Simulation summary

r2SCAN+SOC gives the neutral point defect V_Zr in trigonal Hf2ZrC3 [P-3m1] (24-atom cell, μ_i = μ_i(pure element)) (remark: doubtful: it includes the strain energy of another functional's geometry) an E_form of 9.68 eV. PET-MAD-S 1.6 (machine-learned potential) gives a neutral Li interstitial in Ti3AlN4 [P3m1] (32-atom cell, from the pure elements) an E_form of 1.53 eV. DFT-PBE predicts that the neutral point defect Mo_Ru (site 2 of 2) in hexagonal WMoRu6 [P-6m2] (24-atom cell, μ_i = μ_i(pure element)) (remark: doubtful: it includes the strain energy of another functional's geometry) has an E_form of 0.66 eV. DFT-PBEsol predicts that the neutral point defect V_Ge (site 1 of 3) in rhombohedral SiGe7 [R3m] (biaxially strained by +1.6% in the (111) plane, supercell of 32 atoms, silicon-rich) has an E_form of 2.80 eV.